crystal & space group & system & theory & remark & result & experiment \\
\hline
NiAs-type NiBi & - & (10$\bar{1}$0) surface plane, 14.2 Å thick & PBE & - & calculated electronic band gap 0.00 eV & bulk NiBi (B8_1, P63/mmc): band gap = 0 eV (a metal, no gap) \\
In2BSb3 & Imm2 & (100) surface, 6.3 Å film & r2SCAN & - & calculated minimum direct band gap 0.286 eV & - \\
BaO2 & Immm & neutral O vacancy, under -1.6% of biaxial strain in the (100) plane, 24-atom cell, O-rich & PBE & doubtful: it includes the strain energy of another functional's geometry & defect formation enthalpy ΔH$_f$ 0.34 eV & - \\
Hg2ZnS2Se & P3m1 & (11-20) surface, 8.3 Å film & PBE & - & VBM depth below vacuum 5.67 eV & - \\